DFT results

AlInGa₂Zn₂O₈ (Pm), under uniaxial strain of -1.5% in the [100] direction
functional: PBEsol
energy relative to the unstrained structure: 1.408 meV/atom
uniaxial stress (tension positive): -2.584 GPa

HgZnSeTe (R3m), biaxially strained by -3% in the (101̄0) plane
functional: LDA
energy relative to the unstrained structure: 12.44 meV/atom
average of the two in-plane principal stresses (tension taken as positive): -2.327 GPa

MgCd₂Zn₃O₆ (P3m1), +2% (0001) biaxial strain, out-of-plane dimension fixed
functional: MACE-MPA-0 (machine-learned potential)
energy relative to the unstrained structure: 7.641 meV/atom
average of the two in-plane principal stresses (tension taken as positive): 4.261 GPa

Hf₂NbO₆ (P3̄m1), biaxially strained by +3% in the (0001) plane
functional: MACE-MPA-0 (machine-learned potential)
energy relative to the unstrained structure: 14.77 meV/atom
average of the two in-plane principal stresses (tension taken as positive): 6.983 GPa

wurtzite LiCl, under uniaxial strain of +1.6% in the [0001] direction, other dimensions fixed
functional: RPBE
energy relative to the unstrained structure: 0.631 meV/atom
uniaxial stress (tension positive): 0.535 GPa

WMn₂Sn (Fm3̄m), biaxially strained by +1.2% in the (001) plane
functional: PET-MAD-S 1.6 (machine-learned potential)
energy relative to the unstrained structure: 4.186 meV/atom
average of the two in-plane principal stresses (tension taken as positive): 4.205 GPa

Ni₃Cu₃Sn₂ (Pm), under uniaxial strain of -1.5% in the [001] direction
functional: MACE-MPA-0 (machine-learned potential)
energy relative to the unstrained structure: 1.344 meV/atom
uniaxial stress (tension positive): -2.203 GPa

In₃GaSe₄ (P3m1), under uniaxial strain of -1% in the [11̄00] direction
functional: PBE+D3(BJ)
energy relative to the unstrained structure: 0.491 meV/atom
uniaxial stress (tension positive): -0.576 GPa

GaInO₃ (R32), under uniaxial strain of +1.5% in the [0001] direction
functional: PBEsol
energy relative to the unstrained structure: 1.424 meV/atom
uniaxial stress (tension positive): 2.983 GPa

In₃GaSe₂S₂ (P3m1), biaxially strained by +1.5% in the (0001) plane
functional: LDA
remark: doubtful: it includes the strain energy of another functional's geometry
energy relative to the unstrained structure: 9.711 meV/atom

Ti2SiGeO8 (Imm2), -1% biaxial strain in the (001) plane
functional: rigid-ion Morse (force field)
energy relative to the unstrained structure: 2.693 meV/atom
average of the two in-plane principal stresses (tension taken as positive): -4.573 GPa

Cd₂Hg₂SeSTe₂ (Pmm2), biaxially strained by -2.25% in the (010) plane
functional: PBE+D4
energy relative to the unstrained structure: 6.654 meV/atom
average of the two in-plane principal stresses (tension taken as positive): -1.492 GPa

B2 MgSc (Pm3̄m), under uniaxial strain of -1% in the [110] direction
functional: PET-MAD-S 1.6 (machine-learned potential)
energy relative to the unstrained structure: 0.564 meV/atom
uniaxial stress (tension positive): -0.771 GPa

Ni₂In₃ (P3̄m1), biaxially strained by +1% in the (0001) plane
functional: PBE
remark: doubtful
energy relative to the unstrained structure: 2.171 meV/atom

ε-Cu₃Sn (Pmmn), biaxially strained by +1.2% in the (001) plane
functional: SevenNet-l3i5 (machine-learned potential)
energy relative to the unstrained structure: 1.167 meV/atom
average of the two in-plane principal stresses (tension taken as positive): 1.049 GPa

Mg₃SnSi₂N₆ (P31m), +2% (112̄0) biaxial strain, out-of-plane dimension fixed
functional: PBE
energy relative to the unstrained structure: 9.122 meV/atom
average of the two in-plane principal stresses (tension taken as positive): 5.972 GPa

CsSnClIBr (P4/mmm), under uniaxial strain of +1.2% in the [100] direction
functional: PBE
remark: doubtful
energy relative to the unstrained structure: 0.649 meV/atom

Ta₂Nb₃N₅ (P6̄m2), -2.25% (0001) biaxial strain, out-of-plane dimension fixed
functional: PBE
energy relative to the unstrained structure: 29.12 meV/atom
average of the two in-plane principal stresses (tension taken as positive): -19.95 GPa

Pt₆ZnSn (P4/mmm), under uniaxial strain of +2.4% in the [001] direction, other dimensions fixed
functional: PET-OMat-S (machine-learned potential)
energy relative to the unstrained structure: 6.371 meV/atom
uniaxial stress (tension positive): 5.222 GPa

Ti₂Ni₂Cu₂Al₉ (P3m1), shear strain of +3.38% between the [0001] and [112̄0] directions
functional: EAM (force field)
energy relative to the unstrained structure: 0.568 meV/atom
shearing stress: 0.333 GPa

half-Heusler TiCoSb (F4̄3m), biaxially strained by -1% in the (111) plane
functional: PBEsol
energy relative to the unstrained structure: 2.978 meV/atom
average of the two in-plane principal stresses (tension taken as positive): -2.769 GPa

Cd2SSe (R3m), +3% biaxial strain in the (0001) plane
functional: PBE+D3(BJ)
energy relative to the unstrained structure: 12.58 meV/atom
average of the two in-plane principal stresses (tension taken as positive): 2.480 GPa

NaBiSSe (I4₁md), biaxially strained by -1% in the (110) plane
functional: PET-OMAD-S+D3(BJ) (machine-learned potential)
energy relative to the unstrained structure: 1.261 meV/atom
average of the two in-plane principal stresses (tension taken as positive): -0.893 GPa

α-GaPO₄, shear strain of +4.5% between the [11̄00] and [0001] directions
functional: PBE
energy relative to the unstrained structure: 3.232 meV/atom
shearing stress: 1.697 GPa